Q: What does r2SCAN + Kubo-Greenwood on PBEsol geometries give for random substitution of aluminum by ruthenium in ruthenium monoaluminide in Pm-3m, cubic (6% of Al sites, equivalent to 2.8 per 100 total lattice sites, no thermal vibrations, isotropic average) (remark: not checked against measurements; run without spin, though such a defect may be magnetic)?
A: The electrical resistivity in the T → 0 limit is 24.8 μΩ cm and the ratio of residual resistivity ρ_0 to defect content is 8.8 μΩ cm per % of sites.

Task: estimate the PBEsol + Kubo-Greenwood result for a-Ru65C35 (simulated melt quench, clamped nuclei) (remark: the same calculation in r2SCAN missed its lab check on glasses; some light atoms bonded to each other; not fully relaxed; a learned potential made the glass).
Answer: resistivity at 0 K 131 μΩ cm